Computed values

trigonal RaCoIO6 (space group P312, #149) by r²SCAN -> Vzz(Ra) -50.4 ×10²¹ V/m², electric field gradient asymmetry η at the radium nucleus 0.00, Vzz(Co) 1.57 ×10²¹ V/m², electric field gradient asymmetry η at the cobalt nucleus 0.00, absolute value of the nuclear quadrupole coupling constant of cobalt 16.0 MHz, highest Co NQR frequency 3.42 MHz
trigonal Rb3HI2 (space group P-3m1, #164) by r2SCAN+rVV10 -> effective mass of electrons in the (001) plane 0.49 m₀, me* along c 0.37 m₀
tetragonal Ta2MoRh (space group P4/mmm, #123) by r²SCAN -> free-carrier plasma energy without interband screening 5.10 eV, lowest unscreened intraband plasma energy over electric-field directions 4.99 eV, position of the lowest plasmon resonance 15.62 eV, fraction of incident sunlight absorbed by an opaque specimen 39 %, daylight transmittance of a 10 nm film 12 %, width of the photon-energy range with hyperbolic dispersion 0.00 eV
monoclinic thallium(III) selenide (space group C2/c, #15) by HSE -> computed band-gap energy 1.07 eV
monoclinic Ba2NiH4 (space group C2/c, #15) by r²SCAN -> Ni–H nearest-neighbor distance 1.60 angstrom, Ba–H nearest-neighbor distance 2.69 angstrom
tetragonal SrZrO2S (space group P4mm, #99) by r²SCAN -> shear modulus G 42.3 GPa, Young's modulus 110 GPa, Poisson's ratio ν 0.31, density 4.36 g cm⁻³, inverse volume compressibility 87.9 GPa, universal anisotropic index 1.5
La2RuRhB2N2 (space group P-4m2) by r²SCAN -> optical dielectric constant (real part, 633 nm) 3.7, imaginary part of the dielectric constant at a wavelength of 633 nm 13
orthorhombic ScNi5P2 (space group Immm, #71) by r²SCAN -> L* (CIELAB colour) 76, a* 2, yellowness (b*) 8, chroma in the CIE L*a*b* colour space 8